Simulation summary

* low-density amorphous InGaZnO4 (5.24 g/cm³), Zn atom (bonded to 4 O; 3.59 Å from the defect) at interstitial H (charge -1; as H on metal; nearest metals Zn at 1.6 Å, Zn at 1.7 Å, Ga at 2.7 Å, Zn at 3.1 Å and In at 3.1 Å): DFT (r2SCAN) (remark: such values missed their lab check; a learned potential made the glass; usually not the lowest form at this charge) ⁶⁷Zn quadrupolar coupling constant C_Q 18.1 MHz, EFG asymmetry parameter η 0.35